Ge–O bond cleavage in Ge(OH)-OGeOH (a cluster model of GeO) by OH⁻ in aqueous solution, 3 added explicit waters, c(etchant) = 1 mol/L, along the associative path
functional: PBE0-D3(BJ)/SMD//B3LYP-D4
remark: this method missed its lab check
overall free-energy barrier ΔG‡ (25 °C, largest climb from the reactants or any earlier minimum): 70.0 kJ mol⁻¹
per-bond log10 TST rate (rate in s⁻¹) for 1 M etchant at T = 25 °C: 0.5

the reaction H2O* + I* → HI* + OH* on Al/Cu-terminated η2-CuAl(001) (axes b < c < a)
functional: RPBE//rev-vdW-DF2
remark: not checked against measurements
surface reaction energy ΔE, each adsorbate in its own cell: 0.91 eV